First-principles data

With HSE06, we obtain for hole transport in trigonal SmH3 (#165) a thermopower S with 1e+18 carriers/cm³ at 300 K of 352 μV/K, a thermopower S with 1e+19 carriers/cm³ at 300 K of 167 μV/K and a thermopower S with 1e+20 carriers/cm³ at 300 K of 46 μV/K. Calculations on mobile electrons in cubic Ga4As3N (#215) with HSE06 + spin-orbit coupling yield a thermopower S with 1e+18 carriers/cm³ at 300 K of -14 μV/K, a thermopower S with 1e+19 carriers/cm³ at 300 K of -48 μV/K and a thermopower S with 1e+20 carriers/cm³ at 300 K of -35 μV/K. Calculations on hole transport in monoclinic Ta2O5 (#12) with r2SCAN + spin-orbit coupling yield a thermopower S with 1e+18 carriers/cm³ at 300 K of 666 μV/K, a thermopower S with 1e+19 carriers/cm³ at 300 K of 467 μV/K, a thermopower S with 1e+20 carriers/cm³ at 300 K of 271 μV/K and a thermopower S with 1e+21 carriers/cm³ at 300 K of 101 μV/K. Calculations on hole transport in orthorhombic Ca3SiO (#74) with r2SCAN + spin-orbit coupling (remark: The undoped crystal's own electrons and holes change the coefficient by 10 μV/K or more up to 10¹⁸ per cm³ at 600 K and up to 10¹⁹ at 900 K, and the second set's often at heavier doping and lower temperature too. Those values hang on the gap, and on giving electrons and holes the same relaxation time. r2SCAN usually makes a gap too narrow. HSE06 gives these bands a gap of 0.58 eV) yield a thermopower S with 1e+18 carriers/cm³ at 300 K of 382 μV/K, a thermopower S with 1e+19 carriers/cm³ at 300 K of 203 μV/K, a thermopower S with 1e+20 carriers/cm³ at 300 K of 70 μV/K and a thermopower S with 1e+21 carriers/cm³ at 300 K of 24 μV/K. Calculations on mobile electrons in orthorhombic Zn2SnO4 (#65) with r2SCAN + spin-orbit coupling yield a thermopower S with 1e+18 carriers/cm³ at 300 K of -293 μV/K, a thermopower S with 1e+19 carriers/cm³ at 300 K of -121 μV/K and a thermopower S with 1e+20 carriers/cm³ at 300 K of -32 μV/K. Calculations on holes in Sr2PN3 (Cmce) with r2SCAN + spin-orbit coupling yield a thermopower S with 1e+18 carriers/cm³ at 300 K of 536 μV/K, a thermopower S with 1e+19 carriers/cm³ at 300 K of 340 μV/K, a thermopower S with 1e+20 carriers/cm³ at 300 K of 165 μV/K and a thermopower S with 1e+21 carriers/cm³ at 300 K of 62 μV/K. With r2SCAN + spin-orbit coupling, we obtain for mobile electrons in orthorhombic NaLiY2F8 (#63) a thermopower S with 1e+18 carriers/cm³ at 300 K of -439 μV/K, a thermopower S with 1e+19 carriers/cm³ at 300 K of -246 μV/K, a thermopower S with 1e+20 carriers/cm³ at 300 K of -87 μV/K and a thermopower S with 1e+21 carriers/cm³ at 300 K of -17 μV/K. Calculations on hole transport in cubic Ag3TaS4 (#215) with HSE06 + spin-orbit coupling yield a thermopower S with 1e+18 carriers/cm³ at 300 K of 550 μV/K, a thermopower S with 1e+19 carriers/cm³ at 300 K of 358 μV/K, a thermopower S with 1e+20 carriers/cm³ at 300 K of 198 μV/K and a thermopower S with 1e+21 carriers/cm³ at 300 K of 74 μV/K.